{"formula": "Mg3CdTe4", "sg": "#215", "case": "Pt dopant on a Mg site, an ordered alloy", "xc": "r2SCAN+rVV10", "remark": "this charge state isn't settled", "shortest Pt–Te bond length, q = +2 [Å]": 2.61, "Pt displacement from the ideal lattice site, charge state +2 [Å]": 0.11, "shortest Pt–Te bond length, q = +1 [Å]": 2.62, "Pt displacement from the ideal lattice site, charge state +1 [Å]": 0.25, "shortest Pt–Te bond length, q = 0 [Å]": 2.65, "Pt displacement from the ideal lattice site, charge state 0 [Å]": 0.25}